First-principles data

Task: estimate the DFT (PBEsol) result for Si substituting for Co at the asymmetric 61.9° grain boundary (1 -5 5)/(-7 -1 1) (Σ17) in fluorite CoSi2 (lowest arrangement found, 3.96 antisite atoms per nm²) (remark: not checked against measurements).
Answer: ⟨E_seg⟩ per antisite atom (bulk CoSi2 substitutional reference, negative if bound) -0.53 eV

Task: estimate the r2SCAN with HSE06 band edges result for Ni on Be's site in wurtzite BeO (P63mc) (remark: less sure for a partly filled d or f shell; the carriers may be the host's own; a charge may not be stable; the host's gap may be too narrow; this method missed its lab check).
Answer: E(2+/+) - E_VBM 0.34 eV and E_CBM - E(2+/+) 9.22 eV

Task: estimate the DFT (LDA) result for O-deficient orthorhombic Pca2_1 Hf0.5Zr0.5O2 with uncompensated vacancies on 1.56% of the O sites ((001) film at +2% biaxial strain, one quasi-random Hf16Zr16O63 cell) (remark: not checked against measurements).
Answer: calculated electronic band gap (counting any defect levels) 1.33 eV

Task: estimate the HISS result for an In dangling bond (backed by two P and one O) with added H near the interface of Al2O3 on In-terminated InP(001) (0.4 Å into the InP from interface 1, the upper cation-terminated (001) face of InP against Al2O3) (remark: one site in one model; includes a wider rearrangement of the stack; a lower structure may be missing; not checked against measurements).
Answer: H binding energy Eb (free-atom reference, EF at the InP VBM, positive = bound) 1.36 eV and Eb vs. free H atom (EF = Ev + Eg/2 in InP, > 0 if bound) 2.21 eV

Q: What does HSE06 on r2SCAN geometries give for a Zn atom (neighbours O at 1.98, 2.00, 2.03, 2.10 and 2.40 Å; nearest metal Ga at 2.88 Å; 4.21 Å from the defect) at an O vacancy holding two H (charge +1; as two H on metals; the missing O was bonded to 2 In, 1 Ga and 1 Zn; nearest metals In at 2.1 Å, Zn at 2.2 Å, Ga at 2.3 Å, In at 2.7 Å and Zn at 3.1 Å) in a-InGaZnO4 (remark: a learned potential made the glass; the structure isn't a minimum in HSE06; this form is never the stable one in HSE06)?
A: The s-orbital spin population in the atom's PAW sphere is 0.003 electrons, the on-site p spin magnetisation within the PAW radius is 0.005 electrons and the d-projected spin population within the atomic PAW sphere is 0.005 electrons.

Task: estimate the binary-encounter-Bethe (BEB) theory on Hartree-Fock orbitals with an ωB97M-V threshold result for gaseous Ni(NH3) (name: amminenickel) (remark: not checked against measurements; its ionization threshold is unsure; Hartree-Fock's electronic state may differ from DFT's; a ground state's spin is unsure; spin-contaminated).
Answer: kiz (Maxwellian, Te = 2 eV) 2.5e-15 m³/s, kiz (Maxwellian, Te = 3 eV) 8.6e-15 m³/s, kiz (Maxwellian, Te = 5 eV) 2.7e-14 m³/s and kiz (Maxwellian, Te = 10 eV) 7.9e-14 m³/s

Q: What does LAK on r2SCAN geometries give for 3C-SiC (F-43m) with As on 0.926% of the C sites (4.5×10²⁰ cm⁻³) (periodic array of neutral dopants, at the undoped r2SCAN lattice, no spin-orbit coupling) (remark: not checked against measurements)?
A: The impurity scattering potential for electrons (rms matrix element times cell volume) at q = 1.44 Å⁻¹ and 0.00 eV from the conduction band edge is 120 eV Å³.

Task: estimate the a mean-field microkinetic model on optB88-vdW//rev-vdW-DF2 (worse than guessing on published processes) result for thermal ALD of TiAl on Al-terminated γ-TiAl(110) from Ti(N(CH3)2)4, then Al(C2H5)3 (doses: 10 Pa for 2 s then 100 Pa for 10 s, with 5 s purges) (remark: this model missed its lab check; the model has no sink for the precursor's carbon, so any that stays limits growth; saturation is unsure, as dense layers rebuild the surface; no growth of TiAl, with solid TiC favoured; that may be false, as this functional puts deposition too far uphill).
Answer: net Al GPC at 100 °C 0.00 atoms/nm² and net Ti GPC at 100 °C 0.00 atoms/nm²